DFT results

Formula & System & Theory & Remark & NQCC C_Q for ¹⁷O [MHz] \\
\hline
underdense amorphous InGaZnO₄ of density 5.53 g/cm³ & O atom (bonded to 2 Ga and 1 Zn at 1.84 to 2.01 Å), sample 5, generated by quenching, no defect introduced & HSE06 on r2SCAN geometries & such values missed their lab check; a learned potential made the glass & 4.75 \\